With DFT (PBEsol), we obtain for LaYO3 in P3m1 (-3.6% biaxial strain in the (0001) plane, other dimensions held) (remark: doubtful) a shortest distance from Y to its first shell of neighbours of 2.161 Å and a longest distance from Y to its first shell of neighbours of 2.201 Å.